Computed values

* O on N's site in a stack of monoclinic HfO2(010) between TiN(001) electrodes with 3.7 more O per nm², in the electrode's outer plane at interface 1, at a site bonded to 5 Ti, 9.4×10¹³ per cm²: LAK (remark: one site in one model; only its sign was checked against measurements) electron Schottky barrier shift (positive if the effective work function rises) -0.02 eV
* zirconium silicate (ZrSiO4) (space group I4_1/amd), Mg interstitial (Mg_i), in the lowest form on its migration path: hybrid DFT (HSE06) (remark: not checked against measurements) trace of the relaxation volume tensor for q = +2, E_F at the VBM 8.7 Å^3, trace of the relaxation volume tensor for q = +2, E_F at the CBM 17.5 Å^3
* gas-phase dissociative ionization e⁻ + Zr(iPr)(OMe)3 → Zr(OMe)3 + iPr⁺ + 2 e⁻: r2SCAN-D4//ωB97X-D3(BJ) (remark: not checked against measurements) 0 K thermochemical threshold energy 9.82 eV
* CH3CHOH(a) → CH3CHO(a) + H(a) on the Ru(0001) facet: rev-vdW-DF2 O–H distance in the transition state, breaking bond 1.38 Å, imaginary frequency of the transition state (magnitude, rigid slab) 1337 cm⁻¹, net Bader charge on the adsorbate in the activated complex -0.42 e, ZPE difference between transition state and initial state -0.24 eV